DFT results

crystal  space group  functional  energy relative to the diamond cubic phase [meV per atom]
hexagonal diamond Si  P63/mmc  GFN1-xTB (tight binding)  17.49